Task: estimate the r2SCAN+rVV10//rev-vdW-DF2 result for the formation of 2 NH$_{2}$* from N$_{2}$H$_{4}$* on Mo(321) at a precoverage of 9.0 CO nm⁻² (simulation cell of 1.11 nm² in the surface plane) (remark: the same calculation in rev-vdW-DF2 missed its lab check on clean surfaces' barriers; the layer has a lower arrangement that the search missed; counts from the reactant's rearranged layer; the search may have missed a lower arrangement of the layer; any barrier to entering the layer is left out).
Answer: energy of the transition state relative to the gas-phase reactant -1.99 eV

Task: estimate the r2SCAN+rVV10//rev-vdW-DF2 result for the reaction N$_{2}$H$_{4}$* → NH$_{2}$NH* + H* on Ru(10$\bar{1}$5) precovered with 2.2 TMM per nm² (1.35 nm² cell, tmm: trimethylenemethane) (remark: the same calculation in rev-vdW-DF2 missed its lab check on clean surfaces' barriers; the layer has a lower arrangement that the search missed; counts from the reactant's rearranged layer; the search may have missed a lower arrangement of the layer; any barrier to entering the layer is left out).
Answer: energy of the transition state relative to the gas-phase reactant -1.32 eV

Q: What does RPBE//rev-vdW-DF2 give for N$_{2}$H$_{4}$* dissociation into NH$_{2}$NH* + H* on the Ir(111) surface at an acac coverage of 1.9 nm⁻² (1.61 nm² cell, acac: acetylacetonate) (remark: any barrier to entering the layer is left out)?
A: The energy of the transition state relative to the gas-phase reactant is 0.25 eV.

Task: estimate the optB88-vdW//rev-vdW-DF2 result for the surface reaction Rh(MeNC(Me)NMe)(CO)$_{2}$(a) → Rh(CH$_{3}$NC(CH$_{3}$)NCH$_{2}$)(CO)$_{2}$(a) + H(a) on Rh(111) with a preadsorbed B density of 23.5 nm⁻² (1.57 nm² cell, Me-amd: N,N'-dimethylacetamidinate) (remark: the same calculation in rev-vdW-DF2 missed its lab check on clean surfaces' barriers; the layer has a lower arrangement that the search missed; the surface itself rearranges; the search may have missed a lower arrangement of the layer).
Answer: energy of the transition state relative to the gas-phase reactant -2.25 eV